Simulation summary

We ran DFT (r2SCAN) on a freestanding NW (wire axis ∥ [111], D = 0.61 nm) of cubic HfN (space group Fm-3m) (Hf10N10 per period, 20 atoms in total) (remark: partly reconstructed from the ideal cut; magnetic here, unlike the bulk, perhaps spuriously; another spin state competes) and found that its computed bandgap is 0.29 eV. In the lab, undoped HfN (Fm-3m) shows a band gap of 0 eV (a metal, no gap).

We ran HSE06 on r2SCAN geometries on tetragonal TiO2 (space group P4_2/mnm) (rutile-type structure, shear on (001) along [010], other stresses relaxed) (remark: past the first instability in r2SCAN; on a coarse k-mesh that may miss the band edges) and found that its Eg at the highest stress reached with r2SCAN is 2.16 eV.

We ran DFT (r2SCAN) on (100) cleavage of tetragonal SnO2 (space group P4_2/mnm) (rutile-type, interlayer spacing 0.53 Å at the cleavage plane, O as the top layer of each surface) (remark: on a k-mesh that may miss the band edges) and found that its computed bandgap at a rigid opening displacement of 0.15 Å is 1.66 eV, its computed bandgap at a rigid opening displacement of 0.3 Å is 1.59 eV, its computed bandgap at a rigid opening displacement of 0.45 Å is 1.56 eV, its computed bandgap at a rigid opening displacement of 0.49 Å is 1.56 eV, its computed bandgap at a rigid opening displacement of 0.6 Å is 1.56 eV and its computed bandgap at a rigid opening displacement of 0.8 Å is 1.57 eV.

We ran HSE06 on r2SCAN geometries on hexagonal BeO (space group P6_3mc) (B4 structure, tensile axis ∥ [2-1-10], uniaxial stress state) (remark: past the first instability in r2SCAN; on a coarse k-mesh that may miss the band edges) and found that its Eg at the highest stress reached with r2SCAN is 7.48 eV.

We ran DFT (r2SCAN) on (110) cleavage of cubic CaO (space group Fm-3m) (calcium and oxygen in the top layer of each fracture surface, split between planes spaced 1.69 Å apart) (remark: on a k-mesh that may miss the band edges) and found that its computed bandgap at a rigid opening displacement of 1.4 Å is 3.24 eV, its computed bandgap at a rigid opening displacement of 1.9 Å is 2.67 eV, its computed bandgap at a rigid opening displacement of 2.6 Å is 2.18 eV and its computed bandgap at a rigid opening displacement of 3.6 Å is 1.94 eV.

When brittle cleavage along a (10-10) sheet of S solutes occupying N lattice sites in hexagonal AlN (space group P6_3mc) (wurtzite-type, 1 S per 4 planar primitive cells (1.62 at./nm²), electrically neutral cell, fracture through the 1.79 Å gap between atomic planes, Al and N in the outermost layer of each face) is calculated with DFT (r2SCAN) (remark: on a k-mesh that may miss the band edges), the computed energy gap Eg after rigid separation to a large distance is 0.00 eV.

When cubic AlAs (space group F-43m) (under uniaxial tension along [211], all other stress components relaxed) is calculated with DFT (r2SCAN) (remark: on a k-mesh that may miss the band edges), the computed E_gap (tensile strain = 0%) is 1.81 eV, the computed E_gap (tensile strain = 1%) is 1.76 eV, the computed E_gap (tensile strain = 2.5%) is 1.69 eV, the computed E_gap (tensile strain = 5%) is 1.55 eV, the computed E_gap (tensile strain = 7.5%) is 1.40 eV and the computed E_gap (tensile strain = 10%) is 1.24 eV.

We ran HSE06 on r2SCAN geometries on a periodically ordered alloy containing 1 Si_Ge per 32 Ge lattice sites in Ge (space group Fd-3m) (I-43m Ge31Si cell, zero net charge, [111] tensile loading, transverse and shear stresses relaxed) (remark: on a coarse k-mesh that may miss the band edges) and found that its HOMO–LUMO gap at the maximum r2SCAN stress (zero if the dopant introduces carriers) is 0.00 eV.

When (10-14) cleavage of hexagonal SiC (space group P6_3mc) (4H polytype, cleaved between atomic layers 0.16 Å apart, giving one Si-terminated and one C-terminated surface) is calculated with DFT (r2SCAN) (remark: on a k-mesh that may miss the band edges), the computed bandgap at a rigid opening displacement of 1.05 Å is 0.00 eV, the computed bandgap at a rigid opening displacement of 1.4 Å is 0.00 eV, the computed bandgap at a rigid opening displacement of 1.9 Å is 0.02 eV, the computed bandgap at a rigid opening displacement of 2.6 Å is 0.00 eV and the computed bandgap at a rigid opening displacement of 3.6 Å is 0.00 eV.

We ran r2SCAN+rVV10 on hexagonal WSe2 (space group P6_3/mmc) (2H, tensile loading ∥ [10-10], uniaxial stress state) (remark: on a coarse k-mesh that may miss the band edges) and found that its electronic gap at the ideal-strength point (r2SCAN+rVV10) is 0.53 eV.